Computed values

crystal & space group & theory & result \\
\hline
Ni$_{2}$Sc$_{5}$Te$_{2}$ & Pnma & r²SCAN & states at Fermi level with spin-orbit coupling 0.66 per eV per atom \\
Remeika phase Sn$_{13}$Co$_{4}$Tb$_{3}$ & - & r²SCAN & states at Fermi level with spin-orbit coupling 0.36 per eV per atom \\
SnCoHf & P$\bar{6}$2m & r²SCAN & states at Fermi level with spin-orbit coupling 0.21 per eV per atom \\
Ga$_{2}$Pt$_{4}$Ca & P4$_{2}$/mnm & r²SCAN & states at Fermi level with spin-orbit coupling 0.39 per eV per atom \\
Sr4Pt3P & Pmm2 & r²SCAN & states at Fermi level with spin-orbit coupling 0.30 per eV per atom \\
PtIr$_{3}$Ge$_{6}$ & R3 & r²SCAN & states at Fermi level with spin-orbit coupling 0.48 per eV per atom \\
Fe$_{6}$TaTi$_{5}$ & Cmmm & r²SCAN & states at Fermi level with spin-orbit coupling 0.52 per eV per atom; cohesive energy with spin-orbit coupling 5.06 eV/atom \\
CuTaGe$_{2}$ & P4/nmm & r²SCAN & states at Fermi level with spin-orbit coupling 0.21 per eV per atom \\
Ba3Ca2Bi4 & C2/m & r2SCAN+rVV10 & states at Fermi level with spin-orbit coupling 0.27 per eV per atom \\
Sn$_{5}$Rh$_{6}$Ca$_{3}$ & Pmmn & r²SCAN & states at Fermi level with spin-orbit coupling 0.34 per eV per atom \\
TaNb6 & I4/mmm & r²SCAN & states at Fermi level with spin-orbit coupling 1.36 per eV per atom; cohesive energy with spin-orbit coupling 6.52 eV/atom \\
PbZn$_{5}$La$_{2}$ & Cmcm & r²SCAN & states at Fermi level with spin-orbit coupling 0.47 per eV per atom \\
AgTi4Te8 & F-43m & r2SCAN+rVV10 & states at Fermi level with spin-orbit coupling 0.30 per eV per atom \\
RuCu$_{2}$Ac$_{3}$O$_{9}$ & C2/m & r²SCAN & states at Fermi level with spin-orbit coupling 0.17 per eV per atom \\
IrFeB & Fdd2 & r²SCAN & states at Fermi level with spin-orbit coupling 0.45 per eV per atom; cohesive energy with spin-orbit coupling 5.91 eV/atom \\
TaV14W & Cmmm & r²SCAN & states at Fermi level with spin-orbit coupling 1.27 per eV per atom; cohesive energy with spin-orbit coupling 5.00 eV/atom \\